DFT results

Crystal & System & Functional & Remark & ΔBE(Al 2p3/2) vs. the substrate peak [eV] \\
\hline
amorphous Al2O3 with 7.2 OH per nm² & surface Al atom (bonded to 5 O, and to N of the adsorbate; 1.9 Å below the adsorbate-free surface's top heavy atom) beside intact adsorbed benzotriazole, coverage 0.90 per nm² & PBEsol ΔSCF on r²SCAN+rVV10 geometries & its lab check passed, but had no case like this; one small patch, and a learned potential made the glass; the surface is metastable, as it has a lower form & 0.50 \\